First-principles data

compound, system, method, remark, result
alpha-Ge, "C–N defect pair (CGe–NGe), at the measured lattice, charge -2, spin 1/2, about C1 symmetry, nucleus: Ge with 3 Ge at 2.49 to 2.54 Å, 3.22 Å from the atom with the most spin", DD-PBE0 on HSE06 geometries, probably depends on the cell's size, spin density integrated over the atom's Voronoi cell 0.117 electrons
CH₃OH* dissociation to CH₂OH* + H* on Cl/Mo(321) with 7.2 Cl atoms/nm², slab cell with a surface area of 1.11 nm², optB88-vdW//rev-vdW-DF2, not checked against measurements, ΔEr (each adsorbed species calculated separately) 0.22 eV
otherwise H-covered Si(111), "band of the bend of SiH bonded to three Si (4 modes per cell) at the reacting site after the step B2H6(g) → BH3* + BH3(g) (at two neighbouring top atoms (bare Si and bare Si)), 1.2 nm² cell", r2SCAN+rVV10, the product may have lower forms, lower end of the band's harmonic frequency range 614 cm⁻¹; harmonic vibrational frequency of the band's highest mode 628 cm⁻¹
borophosphosilicate glass (BPSG) with 3 B and 2 P atoms per 14 Si atoms (Si₂₈B₆P₄O₇₅ cell), "reaction Si-O + HBr → Si-Br + H-O of one molecule with one Si-O bond, min. found across such bonds", rev-vdW-DF2 on r2SCAN+rVV10 geometries, "barely checked against measurements; the glass is a bond-switching model; probably about 0.2 eV too low, to judge by coupled cluster on molecules; a higher saddle may lie on the way", barrier height ΔE‡ relative to the infinitely separated molecule and glass 0.65 eV
monoclinic ZrO₂, "Tc on the Zr site (TcZr), charge 0, spin 3/2, about C1 symmetry, nucleus: Zr with 7 O at 2.05 to 2.26 Å, 3.19 Å from the atom with the most spin", r2SCAN on HSE06 geometries, hardly checked against measurements for such a metal; the isotropic part lacks core polarization; in a test radical the isotropic part was over 25% off the all-electron value, axial hyperfine parameter b of ⁹¹Zr (defined by A∥ = a + 2b) -0.58 MHz
AgCl(100), "reaction Ag(Me2amd)* → Ag vacancy + Ag(Me2amd)(g) (Me2amd = N,N'-dimethylacetamidinate) at a top Ag atom (originally bonded to 4 Cl), 1.81 nm² cell", HSE06-D3(BJ)//r2SCAN+rVV10, "not checked against measurements; the whole slab distorted, so it may not be the real surface", etch product desorption energy 3.34 eV
a-SiO₂ with 1.4 free OH/nm², "reaction Si(hfac)3* + Hhfac(g) → Si(hfac)4* + H* (on O) at a top Si atom (originally bonded to 4 O), 1.45 nm² slab cell", r2SCAN+rVV10, "not checked against measurements; a state is an ion pair, not a neutral adsorbed molecule; a state may be metastable; another Si also takes a fifth neighbour, which the equation doesn't show; crowded by its periodic images; one patch of a glass that a learned potential made; the site is in a strained three-membered ring; the surface is metastable, as it has a lower form", ΔE_rxn for the ligand-uptake step 0.10 eV
"GeH₂(GeH₃)-GeH₃ + F⁻ reaction in water (Ge-Ge cleavage, Ge cluster model)", "no additional explicit H2O molecules, 1 mol/L etchant, direct route without an adduct", r2SCAN-D4/SMD//B3LYP-D4, "this method missed its lab check; the change with temperature is unreliable; rough, as its top isn't a saddle; with so few waters the barrier may be far off; ωB97M-V's barriers for Ge and SiGe are far above those from measured etch rates", log10 of the Eyring rate constant per bond (s⁻¹) at 80 °C and 1 M etchant 3.9